DFT results

| Formula | Space group | Case | Method | Shortest C-Mo interatomic distance [Å] |
|---|---|---|---|---|
| molybdenum | Im-3m, #229 | Cu_Mo + C_i defect complex, supercell of 108 sites, pair distance 3.52 Å, 2 shared host neighbours, C with 6 neighbouring Mo | r²SCAN | 1.95 |